## CuAu-ordered In$_{0.5}$Ga$_{0.5}$Sb
r2SCAN results
volume: 32.0 Å³ per atom

## As$_4$S$_3$O (space group P1), +3% biaxial strain in the (001) plane
LDA results
volume: 20.6 Å³ per atom